DFT results

Crystal & Case & Method & Remark & Energy below the CB edge at which the formation energies of the most stable +1 site and the most stable -1 site cross (hydride only for charge -1) [eV] & (+1/-1) charge transition level below the conduction band minimum, between the most stable site of each charge state [eV] \\
\hline
interstitial hydrogen in low-density amorphous InGaZnO$_{4}$ (5.24 g/cm³) & model 6 (168 atoms/cell) & r2SCAN & a learned potential made the glass; not checked against measurements; the RPA puts such levels lower in energy; corrected for the glass's own relaxation & -0.72 & -0.53 \\